Calculated properties

## Mg3S2Se (P-3m1), -1% biaxial strain in the (11-20) plane
GW (G₀W₀@PBE) results
calculated electronic band gap: 3.23 eV

## tetragonal CoO (P4_2/mmc)
revPBE results
calculated electronic band gap: 0.00 eV